DFT results

| formula | symmetry | case | method | remark | result |
|---|---|---|---|---|---|
| Pd6Ag2B | Fm-3m | neutral Ag vacancy, 36-atom cell | DFT (PBEsol) | doubtful | average DOS within approximately ±0.4 eV of the Fermi level 0.638 states/eV per atom |
| TiNi7 | P-6m2 | neutral Ti antisite on the Ni site (site 1 of 3), 24-atom host supercell | r2SCAN+rVV10 | - | average DOS within approximately ±0.4 eV of the Fermi level 0.981 states/eV per atom; spin polarization P close to the Fermi level -41.61 %; cell spin magnetic moment 4.662 μ_B; maximum site-projected spin moment 0.766 μ_B |
| ZrTi3Te8 | R-3m | freestanding sheet, 1L nanosheet | r2SCAN meta-GGA | doubtful | average DOS within approximately ±0.2 eV of the Fermi level 0.291 states/eV per atom |
| cubic strontium titanate | - | substitutional W impurity at the Ti site, 1/8 substitution | WC | doubtful: the moment doesn't fit the electron count, so bands are partly filled on this k-mesh | cell spin magnetic moment 0.727 μ_B; maximum site-projected spin moment 0.122 μ_B |